Calculated properties

Compound	Space group	Functional	Result
Sr7Fe2O10	R-3m	r2SCAN+U	crystal density 4.89 g/cc; formation energy ΔEcp relative to the most competing phases 89 meV per atom
InCsI2	P4/nmm, #129	HSE	E_f -1.01 eV/atom